Simulation summary

Formula  Case  Method  Remark  Result
gas-phase ion-pair formation e⁻ + Mo(OMe) → Mo⁺ + OCH3⁻ + e⁻  -  r2SCAN-D4//ωB97X-D3(BJ)  not checked against measurements  thermodynamic threshold (T = 0 K) 9.01 eV
MgCl2 (10-14) surface  ligand transfer Cl* + HCOOH → HCOO* + HCl, which hands HCOO to a top Mg atom (originally bonded to 5 Cl), 1.56 nm² cell  transition-state theory on ωB97M-V//r2SCAN+rVV10  r2SCAN+rVV10 missed its lab check on barriers; a lower path may exist; the products lie above the transition state  log10 of the reaction rate per free site (s⁻¹) from the gas at 1 Torr and 150 °C 4.8; log10 of the reaction rate per free site (s⁻¹) from the gas at 1 Torr and 250 °C 4.1; log10 of the reaction rate per free site (s⁻¹) from the gas at 1 Torr and 350 °C 3.6; log10(k/s⁻¹) from the adsorbed state at 150 °C 4.8; log10(k/s⁻¹) from the adsorbed state at 250 °C 6.3; log10(k/s⁻¹) from the adsorbed state at 350 °C 7.4
[Co(NH3)5(H2O)]^3+ + NH3 <=> [Co(NH3)6]^3+ + H2O (aqueous)  -  DLPNO-CCSD(T)/CBS//B3LYP-D4 plus ωB97M-V/SMD solvation with no outer waters  the same calculation in ωB97M-V/SMD missed its lab check; the method's mean absolute error on like measurements is 9.5 log units  log₁₀ K_bind (25 °C) 8.6
gaseous CF3OH  name: trifluoromethanol  binary-encounter-Bethe (BEB) theory on Hartree-Fock orbitals with an ωB97M-V threshold  -  σ_max (total electron-impact ionization) 5.81 Å²